Simulation summary

r2SCAN-D4//rev-vdW-DF2 predicts that the GeBr$_4$ crystal (molecular crystal, space group Pa-3, 8 formula units per primitive cell) (remark: the same calculation in rev-vdW-DF2 missed its lab check on differences between like compounds; melting and decomposition are ignored) has a log₁₀[p$_{vap}$(-50 °C)/Pa] of 1.7, a log₁₀[p$_{vap}$(0 °C)/Pa] of 3.8, a log₁₀[p$_{vap}$(25 °C)/Pa] of 4.6, a log₁₀[p$_{vap}$(50 °C)/Pa] of 5.3 and a temperature for a sublimation pressure of 1 Torr of 232 K.

r2SCAN+rVV10//rev-vdW-DF2 gives solid Al2(OSiMe3)2Cl4 (molecular solid, P21/c, 2 f.u. per primitive cell) (remark: the same calculation in rev-vdW-DF2 missed its lab check on differences between like compounds; melting and decomposition are ignored) a log₁₀[p$_{vap}$(25 °C)/Pa] of -0.8, a log₁₀[p$_{vap}$(50 °C)/Pa] of 0.6, a log₁₀[p$_{vap}$(100 °C)/Pa] of 2.8, a log₁₀[p$_{vap}$(150 °C)/Pa] of 4.5 and a temperature for a sublimation pressure of 1 Torr of 356 K.

rev-vdW-DF2 predicts that solid WOCl4 (chain structure, space group I4, 1 formula unit per primitive cell) (remark: this method missed its lab check on differences between like compounds; melting and decomposition are ignored; this functional's sublimation energies depend on the pseudopotentials) has a log₁₀[p$_{vap}$(25 °C)/Pa] of -2.5, a log₁₀[p$_{vap}$(75 °C)/Pa] of 0.0, a log₁₀[p$_{vap}$(125 °C)/Pa] of 2.0, a log₁₀[p$_{vap}$(175 °C)/Pa] of 3.4 and a temperature for a sublimation pressure of 1 Torr of 403 K.

r2SCAN+rVV10//rev-vdW-DF2 predicts that solid Ru(C5Me5)(C5H7N2) (C5H7N2 has SMILES Cc1cc(C)[n-]n1) (molecular solid, space group P212121, 4 formula units in the primitive cell) (remark: the same calculation in rev-vdW-DF2 missed its lab check on differences between like compounds; melting and decomposition are ignored; a very soft mode may overstate the entropy and pressure) has a log₁₀[p$_{vap}$(25 °C)/Pa] of -4.0, a log₁₀[p$_{vap}$(75 °C)/Pa] of -1.0, a log₁₀[p$_{vap}$(125 °C)/Pa] of 1.3, a log₁₀[p$_{vap}$(175 °C)/Pa] of 3.0 and a temperature for a sublimation pressure of 1 Torr of 422 K.

r2SCAN-D4//rev-vdW-DF2 gives solid Cu2(C10H19N2)2 (C10H19N2 has SMILES CC(C)(C)N=C1CCC(C)(C)[N-]1) (molecular solid, P21/c, 2 f.u. per primitive cell) (remark: the same calculation in rev-vdW-DF2 missed its lab check on differences between like compounds; melting and decomposition are ignored; this method overstates metal-organics' vapor pressures, on average over tenfold; a very soft mode may overstate the entropy and pressure) a log₁₀[p$_{vap}$(25 °C)/Pa] of -6.9, a log₁₀[p$_{vap}$(200 °C)/Pa] of 2.1, a log₁₀[p$_{vap}$(250 °C)/Pa] of 3.6, a log₁₀[p$_{vap}$(300 °C)/Pa] of 4.7 and a temperature for a sublimation pressure of 1 Torr of 473 K.

r2SCAN-D4//rev-vdW-DF2 predicts that solid Co(C6H12N3S2)3 (C6H12N3S2 has SMILES CN(C)C(=S)N=C([S-])N(C)C) (molecular crystal, space group Pca21, 4 formula units per primitive cell) (remark: the same calculation in rev-vdW-DF2 missed its lab check on differences between like compounds; melting and decomposition are ignored; this method overstates metal-organics' vapor pressures, on average over tenfold; a very soft mode may overstate the entropy and pressure) has a log₁₀[p$_{vap}$(25 °C)/Pa] of -15.6, a log₁₀[p$_{vap}$(300 °C)/Pa] of 2.1, a log₁₀[p$_{vap}$(350 °C)/Pa] of 3.6, a log₁₀[p$_{vap}$(400 °C)/Pa] of 4.8 and a temperature for a sublimation pressure of 1 Torr of 575 K.

rev-vdW-DF2 predicts that solid Sn(PMe3)2Cl4 (molecular solid, P21/c, 2 f.u. per primitive cell) (remark: this method missed its lab check on differences between like compounds; melting and decomposition are ignored; this method overstates metal-organics' vapor pressures, on average over tenfold; a very soft mode may overstate the entropy and pressure; this functional's sublimation energies depend on the pseudopotentials) has a log₁₀[p$_{vap}$(25 °C)/Pa] of -9.3, a log₁₀[p$_{vap}$(200 °C)/Pa] of 0.5, a log₁₀[p$_{vap}$(250 °C)/Pa] of 2.1, a log₁₀[p$_{vap}$(300 °C)/Pa] of 3.4 and a temperature for a sublimation pressure of 1 Torr of 523 K.

PBE0-D4//rev-vdW-DF2 gives solid Al(C7H9N)Cl3 (C7H9N has SMILES Cc1cncc(C)c1) (molecular crystal, P-1 symmetry, primitive-cell Z = 2, hypothetical structure with the Ga analogue as template) (remark: the same calculation in rev-vdW-DF2 missed its lab check on differences between like compounds; melting and decomposition are ignored; this method overstates metal-organics' vapor pressures, on average over tenfold; a very soft mode may overstate the entropy and pressure) a log₁₀[p$_{vap}$(25 °C)/Pa] of -2.8, a log₁₀[p$_{vap}$(100 °C)/Pa] of 1.1, a log₁₀[p$_{vap}$(150 °C)/Pa] of 2.9, a log₁₀[p$_{vap}$(200 °C)/Pa] of 4.4 and a temperature for a sublimation pressure of 1 Torr of 399 K.

r2SCAN-D4//rev-vdW-DF2 gives solid Ga2(NHtBu)2Cl4 (molecular solid, P21/c, 2 f.u. per primitive cell) (remark: the same calculation in rev-vdW-DF2 missed its lab check on differences between like compounds; melting and decomposition are ignored; this method overstates metal-organics' vapor pressures, on average over tenfold; a very soft mode may overstate the entropy and pressure) a log₁₀[p$_{vap}$(25 °C)/Pa] of -2.2, a log₁₀[p$_{vap}$(100 °C)/Pa] of 1.6, a log₁₀[p$_{vap}$(150 °C)/Pa] of 3.4, a log₁₀[p$_{vap}$(200 °C)/Pa] of 4.8 and a temperature for a sublimation pressure of 1 Torr of 387 K.

PBE0-D4//rev-vdW-DF2 predicts that the IrF$_6$ crystal (molecular crystal, space group Pnma, Z = 4) (remark: the same calculation in rev-vdW-DF2 missed its lab check on differences between like compounds; melting and decomposition are ignored) has a log₁₀[p$_{vap}$(-150 °C)/Pa] of -1.4, a log₁₀[p$_{vap}$(-100 °C)/Pa] of 2.8, a log₁₀[p$_{vap}$(-50 °C)/Pa] of 5.1, a log₁₀[p$_{vap}$(25 °C)/Pa] of 7.1 and a temperature for a sublimation pressure of 1 Torr of 162 K.

r2SCAN-D4//rev-vdW-DF2 predicts that the CrO$_2$F$_2$ crystal (layer structure, SG P21/c, 4 f.u./primitive cell) (remark: the same calculation in rev-vdW-DF2 missed its lab check on differences between like compounds; melting and decomposition are ignored; the volume may be wrong, to judge by measurements; the crystal's bond lengths may be wrong, to judge by measurements) has a log₁₀[p$_{vap}$(-175 °C)/Pa] of -5.1, a log₁₀[p$_{vap}$(-125 °C)/Pa] of 1.5, a log₁₀[p$_{vap}$(25 °C)/Pa] of 7.7 and a temperature for a sublimation pressure of 1 Torr of 156 K.

rev-vdW-DF2 gives solid Fe(C6H5O)(C5H5) (C6H5O has SMILES [O-]C=C1C=CC=C1) (molecular solid, space group P212121, 4 formula units in the primitive cell) (remark: this method missed its lab check on differences between like compounds; melting and decomposition are ignored; this method overstates metal-organics' vapor pressures, on average over tenfold; this functional's sublimation energies depend on the pseudopotentials) a log₁₀[p$_{vap}$(25 °C)/Pa] of -0.5, a log₁₀[p$_{vap}$(75 °C)/Pa] of 1.8, a log₁₀[p$_{vap}$(125 °C)/Pa] of 3.6 and a temperature for a sublimation pressure of 1 Torr of 356 K.

r2SCAN+rVV10//rev-vdW-DF2 predicts that solid C12H27B (SMILES CC(C)(C)B(C(C)(C)C)C(C)(C)C) (molecular crystal, space group P63) (remark: the same calculation in rev-vdW-DF2 missed its lab check on differences between like compounds; melting and decomposition are ignored) has a log₁₀[p$_{vap}$(0 °C)/Pa] of -0.1, a log₁₀[p$_{vap}$(25 °C)/Pa] of 1.2, a log₁₀[p$_{vap}$(50 °C)/Pa] of 2.2, a log₁₀[p$_{vap}$(100 °C)/Pa] of 3.8 and a temperature for a sublimation pressure of 1 Torr of 322 K.

r2SCAN+rVV10//rev-vdW-DF2 gives solid Al2(C4H10NO)2(Me)4 (C4H10NO has SMILES CNCCC[O-]) (molecular crystal, space group P21/c, 2 formula units per primitive cell) (remark: the same calculation in rev-vdW-DF2 missed its lab check on differences between like compounds; melting and decomposition are ignored) a log₁₀[p$_{vap}$(25 °C)/Pa] of -5.6, a log₁₀[p$_{vap}$(100 °C)/Pa] of -1.1, a log₁₀[p$_{vap}$(150 °C)/Pa] of 1.0, a log₁₀[p$_{vap}$(200 °C)/Pa] of 2.6 and a temperature for a sublimation pressure of 1 Torr of 456 K.

rev-vdW-DF2 predicts that solid CH8BN (SMILES [BH3-][NH2+]C) (molecular crystal, space group Pnma, Z = 4) (remark: this method missed its lab check on differences between like compounds; melting and decomposition are ignored; this functional's sublimation energies depend on the pseudopotentials) has a log₁₀[p$_{vap}$(25 °C)/Pa] of -1.2, a log₁₀[p$_{vap}$(50 °C)/Pa] of 0.0, a log₁₀[p$_{vap}$(100 °C)/Pa] of 1.9, a log₁₀[p$_{vap}$(150 °C)/Pa] of 3.3 and a temperature for a sublimation pressure of 1 Torr of 381 K.

r2SCAN+rVV10//rev-vdW-DF2 predicts that solid C2H4Cl6Ge2 (SMILES [Cl][Ge]([Cl])([Cl])[CH2][CH2][Ge]([Cl])([Cl])[Cl]) (molecular crystal, P21/c symmetry, primitive-cell Z = 2, hypothetical structure with the Si analogue as template) (remark: the same calculation in rev-vdW-DF2 missed its lab check on differences between like compounds; melting and decomposition are ignored) has a log₁₀[p$_{vap}$(0 °C)/Pa] of -1.2, a log₁₀[p$_{vap}$(25 °C)/Pa] of 0.3, a log₁₀[p$_{vap}$(50 °C)/Pa] of 1.5, a log₁₀[p$_{vap}$(100 °C)/Pa] of 3.4 and a temperature for a sublimation pressure of 1 Torr of 339 K.

PBE0-D4//rev-vdW-DF2 gives solid Ga(C3H9As)I3 (C3H9As has SMILES C[As](C)C) (molecular crystal, space group P-1) (remark: the same calculation in rev-vdW-DF2 missed its lab check on differences between like compounds; melting and decomposition are ignored; this method overstates metal-organics' vapor pressures, on average over tenfold) a log₁₀[p$_{vap}$(25 °C)/Pa] of -5.2, a log₁₀[p$_{vap}$(100 °C)/Pa] of -0.9, a log₁₀[p$_{vap}$(150 °C)/Pa] of 1.0, a log₁₀[p$_{vap}$(200 °C)/Pa] of 2.6 and a temperature for a sublimation pressure of 1 Torr of 458 K.

PBE0-D4//rev-vdW-DF2 gives solid W(C5H12N2S)(CO)5 (C5H12N2S has SMILES CN(C)C(=S)N(C)C) (molecular solid, P21/c, 4 f.u. per primitive cell) (remark: the same calculation in rev-vdW-DF2 missed its lab check on differences between like compounds; melting and decomposition are ignored; this method overstates metal-organics' vapor pressures, on average over tenfold) a log₁₀[p$_{vap}$(25 °C)/Pa] of -2.6, a log₁₀[p$_{vap}$(100 °C)/Pa] of 1.6, a log₁₀[p$_{vap}$(150 °C)/Pa] of 3.6, a log₁₀[p$_{vap}$(200 °C)/Pa] of 5.1 and a temperature for a sublimation pressure of 1 Torr of 385 K.

rev-vdW-DF2 gives solid Ga2(NiPr2)2H4 (molecular crystal, space group C2/c, 2 formula units per primitive cell, hypothetical packing copied from the Al analogue) (remark: this method missed its lab check on differences between like compounds; melting and decomposition are ignored; this method overstates metal-organics' vapor pressures, on average over tenfold; a very soft mode may overstate the entropy and pressure; this functional's sublimation energies depend on the pseudopotentials) a log₁₀[p$_{vap}$(25 °C)/Pa] of -3.6, a log₁₀[p$_{vap}$(100 °C)/Pa] of 0.5, a log₁₀[p$_{vap}$(150 °C)/Pa] of 2.4, a log₁₀[p$_{vap}$(200 °C)/Pa] of 3.8 and a temperature for a sublimation pressure of 1 Torr of 416 K.

r2SCAN-D4//rev-vdW-DF2 predicts that solid Al3(OMe)3Cl6 (molecular solid, P21/c, 4 f.u. per primitive cell) (remark: the same calculation in rev-vdW-DF2 missed its lab check on differences between like compounds; melting and decomposition are ignored; this method overstates metal-organics' vapor pressures, on average over tenfold) has a log₁₀[p$_{vap}$(25 °C)/Pa] of -1.2, a log₁₀[p$_{vap}$(75 °C)/Pa] of 1.5, a log₁₀[p$_{vap}$(125 °C)/Pa] of 3.4, a log₁₀[p$_{vap}$(175 °C)/Pa] of 4.9 and a temperature for a sublimation pressure of 1 Torr of 364 K.

rev-vdW-DF2 gives solid Ga2(C2H7N2)2(Me)4 (C2H7N2 has SMILES CN(C)[NH-]) (molecular crystal, space group P-1, 1 formula unit per primitive cell) (remark: this method missed its lab check on differences between like compounds; melting and decomposition are ignored; this method overstates metal-organics' vapor pressures, on average over tenfold; this functional's sublimation energies depend on the pseudopotentials) a log₁₀[p$_{vap}$(25 °C)/Pa] of 0.3, a log₁₀[p$_{vap}$(75 °C)/Pa] of 2.6, a log₁₀[p$_{vap}$(125 °C)/Pa] of 4.4 and a temperature for a sublimation pressure of 1 Torr of 336 K.

r2SCAN+rVV10//rev-vdW-DF2 predicts that solid Sn(C5H8NS2)(Me)2Cl (C5H8NS2 has SMILES S=C([S-])N1CCCC1) (molecular solid, P-1, 2 f.u. per primitive cell) (remark: the same calculation in rev-vdW-DF2 missed its lab check on differences between like compounds; melting and decomposition are ignored) has a log₁₀[p$_{vap}$(25 °C)/Pa] of -4.4, a log₁₀[p$_{vap}$(100 °C)/Pa] of -0.1, a log₁₀[p$_{vap}$(150 °C)/Pa] of 1.9, a log₁₀[p$_{vap}$(200 °C)/Pa] of 3.5 and a temperature for a sublimation pressure of 1 Torr of 429 K.

r2SCAN-D4//rev-vdW-DF2 gives solid Re2(CO)10 (molecular crystal, space group C2/c, 2 formula units per primitive cell) (remark: the same calculation in rev-vdW-DF2 missed its lab check on differences between like compounds; melting and decomposition are ignored; this method overstates metal-organics' vapor pressures, on average over tenfold) a log₁₀[p$_{vap}$(-25 °C)/Pa] of -2.6, a log₁₀[p$_{vap}$(25 °C)/Pa] of 0.7, a log₁₀[p$_{vap}$(75 °C)/Pa] of 3.0 and a temperature for a sublimation pressure of 1 Torr of 328 K.

r2SCAN-D4//rev-vdW-DF2 predicts that the CdI$_2$ crystal (layered structure, space group P-3m1, 1 formula unit per primitive cell) (remark: the same calculation in rev-vdW-DF2 missed its lab check on differences between like compounds; melting and decomposition are ignored) has a log₁₀[p$_{vap}$(25 °C)/Pa] of -10.4, a log₁₀[p$_{vap}$(300 °C)/Pa] of 1.0, a log₁₀[p$_{vap}$(350 °C)/Pa] of 2.0, a log₁₀[p$_{vap}$(400 °C)/Pa] of 2.8 and a temperature for a sublimation pressure of 1 Torr of 631 K.